Calculated properties

Si(100)-2×1 saturated with coadsorbed OH and H (one pair per dimer, all OH on one side of the row), reaction O-H* + SiH2Cl2 → O-SiH2Cl* + HCl (first ligand exchange), 1.18 nm² cell by rev-vdW-DF2//r2SCAN+rVV10 (remark: r2SCAN+rVV10 missed its lab check on barriers) → forward barrier from the adsorbed state 0.44 eV, E(TS) − E(separated reactants) -0.05 eV, ΔE‡_rev (adsorbed products → TS) 0.58 eV, effective barrier with desorption included (largest climb from any state to a later one along the reaction path) 0.44 eV
clean Ru(0001), reaction Ru(PhEt)(Et-chd) → Ru(PhEt)* + Et-chd* (Ru(PhEt)(Et-chd) = (1-ethyl-1,4-cyclohexadiene)(ethylbenzene)ruthenium), 1.01 nm² cell by r2SCAN+rVV10 (remark: this method missed its lab check on barriers; a higher saddle may lie on the way; crowded by its periodic images; the adsorbed molecule has a nearly broken bond) → activation energy Ea referenced to the adsorbed state 1.29 eV
hydroxylated α-cristobalite SiO2(101) (4.9 OH/nm², single silanols), etch step (*O)3SiF + COF2(g) → (*O)2SiF2 + *OCOF (COF2 breaking the Si-O back bond), 1.63 nm² cell by rev-vdW-DF2//r2SCAN+rVV10 (remark: r2SCAN+rVV10 missed its lab check on barriers) → forward barrier from the adsorbed state 1.83 eV, ΔE‡ measured from the separated reactants 1.42 eV, reverse barrier 1.23 eV
clean W(110), reaction C2H5S* → C2H5* + S* at a full inhibitor layer of diethyl sulfide (bound by Et2S → C2H5S* + C2H5*; 2.7 per nm²), 1.48 nm² cell by optB88-vdW//r2SCAN+rVV10 (remark: r2SCAN+rVV10 missed its lab check on layers' densities and losses) → ΔE‡ 0.28 eV